First-principles data

Q: What does HISS give for an O vacancy near the interface of amorphous HfO2 on amorphous In3GaZn2O8 (2.9 Å into the amorphous In3GaZn2O8 from interface 1, at a site bonded to 2 Ga + 2 In, Fermi level at the VBM of amorphous In3GaZn2O8, against O2 molecules) (remark: one site in one model; includes a wider rearrangement of the stack; not converged with the cell's size; a lower structure may be missing; not checked against measurements)?
A: The formation energy (charge +2) is -2.32 eV.

Task: estimate the RPA@PBEsol//r²SCAN+rVV10 result for HF adsorbed on fluorinated anatase TiO2(101), with 5.2 terminal F and 5.2 bridging F per nm² (coverage 0.86 per nm², intact) (remark: not checked against measurements).
Answer: adsorption energy (negative if bound) -0.16 eV

Task: estimate the DFT-r2SCAN result for interstitial H in amorphous In-Ga-Zn oxide (In:Ga:Zn = 2:1:3) (charge -1, with H bonded to Zn at 1.87 Å, In at 1.88 Å, Zn at 2.08 Å, Zn at 2.17 Å, and 2.35 Å from the nearest O) (remark: a learned potential made the glass; this method's wavenumbers just missed their lab check).
Answer: highest harmonic wavenumber of H 1386 cm-1 and Bader charge of H -0.47 e

Q: What does rev-vdW-DF2//r²SCAN+rVV10 give for the ligand transfer F* + SiCl2(CH3)2 → Cl* + SiFCl(CH3)2, which hands Cl to a top Ga atom (originally bonded to 5 F) on GaF3(01-12) at its fivefold site (2.01 nm² cell) (remark: not checked against measurements)?
A: The adsorption energy before reaction (negative if bound) is -0.90 eV and the reaction energy (from the separated reactants to the adsorbed products, before desorption) is -1.30 eV.